Y3AsTe2 [P-3m1]
functional: r2SCAN
formation energy from the elements: -1.7 eV/atom